DFT results

According to DFT (r2SCAN), GaY3Se2 [Immm] (+1% biaxial strain parallel to (001)) has a longest center-to-vertex distance in the Se coordination polyhedron of 2.940 Å and an out-of-plane strain ε⊥ for the (001) orientation of -0.697 %.
At the PBEsol+SOC level, Ag4AuRh [Pmmm] shows a N(E) within ~0.2 eV of EF of 0.641 states/eV per atom, a largest single-site spin moment (m_max) of 0.307 μB and a largest single-atom μ_orb (magnitude) of 0.086 μB.